| compound | method | separation between the metal and substrate slabs [angstrom] |
|---|---|---|
| Cu(001)/zircon-structured YVO₄(100) | r2SCAN+rVV10 | 1.81 |
| Cr(110) on AlF3(01−12) (rhombohedral trifluoride structure) | r2SCAN+rVV10 | 1.57 |
| Ru(0001) on ZrO2(101) (tetragonal zirconia structure) | r2SCAN+rVV10 | 1.60 |
| V(110)/HfO₂(−111) (baddeleyite type) | r2SCAN+rVV10 | 1.29 |